Compound	Symmetry	Method	Formation energy [eV/atom]
molybdenum cobalt boride (MoCoB)	Pnma, orthorhombic	r2SCAN meta-GGA	-0.38
RbBa6SrBi3Te3	R3, rhombohedral	r2SCAN+rVV10	-1.51